Calculated properties

## H_i in a-In-Ga-Zn-O (In:Ga:Zn = 2:1:2)
HSE06 (relaxed in HSE06) results
remark: a learned potential made the glass; not checked against measurements
σ of the lowest one-hop proton barrier to another O over sites, charge +1: 0.27 eV

## interstitial H in non-crystalline In-Ga oxide of metal ratio In:Ga = 1:5
DD-PBE0 results
remark: a learned potential made the glass; not checked against measurements
σ of the lowest one-hop proton barrier to another O over sites, charge +1: 0.38 eV

## H interstitial defect in amorphous In2O3
r2SCAN results
remark: a learned potential made the glass; not checked against measurements
σ of the lowest one-hop proton barrier to another O over sites, charge +1: 0.21 eV

## V_OH defect (one H inside an O vacancy) in amorphous Ga2O3
DD-PBE0 results
remark: a learned potential made the glass; not checked against measurements
σ_sites of the minimum single-hop barrier for H moving from a metal to a hydroxyl, q = +1: 0.35 eV
SD over sites of the lowest one-hop barrier, H moving among the metal atoms, q = +1: 0.60 eV

## V_OH defect (one H inside an O vacancy) in a-In-Sn-Zn-O with In:Sn:Zn = 3:1:2
HSE06 results
remark: a learned potential made the glass; not checked against measurements; in r2SCAN it would probably ionise first at some sites
σ_sites of the minimum single-hop barrier for H moving from a metal to a hydroxyl, q = +1: 0.57 eV
SD over sites of the lowest one-hop barrier, H moving among the metal atoms, q = +1: 0.75 eV

## H_i in a-In-Ga-Zn-O (In:Ga:Zn = 2:1:1)
DD-PBE0 results
remark: a learned potential made the glass; not checked against measurements; only 8 of 32 sites gave a value; in r2SCAN it would probably ionise first at some sites; a larger cell would probably lower r2SCAN's barrier at most sites
σ_sites of the minimum single-hop barrier for H moving from a metal to a hydroxyl, q = -1: 0.33 eV

## an O vacancy in amorphous InGaZnO4
HSE06 (relaxed in HSE06) results
remark: a learned potential made the glass; not checked against measurements
std. dev. over sites of the lowest single-hop barrier for the vacancy to move, charge +2: 0.28 eV

## an O vacancy in amorphous In-Ga-Zn oxide (In:Ga:Zn = 1:3:6)
HSE06 (relaxed in HSE06) results
remark: a learned potential made the glass; not checked against measurements
std. dev. over sites of the lowest single-hop barrier for the vacancy to move, charge +2: 0.28 eV

## H_i in a-In-Ga-Zn-O (In:Ga:Zn = 3:2:1)
HSE06 results
remark: a learned potential made the glass; not checked against measurements; only 14 of 32 sites gave a value; in r2SCAN it would probably ionise first at some sites; a larger cell would probably lower r2SCAN's barrier at some sites
σ_sites of the minimum single-hop barrier for H moving from a metal to a hydroxyl, q = -1: 0.28 eV

## H_i in a-In-Ga-Zn-O (In:Ga:Zn = 1:4:1)
HSE06 (relaxed in HSE06) results
remark: a learned potential made the glass; not checked against measurements
σ of the lowest one-hop proton barrier to another O over sites, charge +1: 0.25 eV

## oxygen vacancy in amorphous mixed Ga–Zn oxide, metal ratio Ga:Zn = 2:1
HISS results
remark: a learned potential made the glass; not checked against measurements; in r2SCAN it would probably ionise first at most sites; a larger cell would probably lower r2SCAN's barrier at some sites
std. dev. over sites of the lowest single-hop barrier for the vacancy to move, charge 0: 0.71 eV

## H_i in a-In-Ga-Zn-O (In:Ga:Zn = 3:1:2)
HISS results
remark: a learned potential made the glass; not checked against measurements; only 8 of 28 sites gave a value; in r2SCAN it would probably ionise first at some sites; a larger cell would probably lower r2SCAN's barrier at most sites
σ_sites of the minimum single-hop barrier for H moving from a metal to a hydroxyl, q = -1: 0.49 eV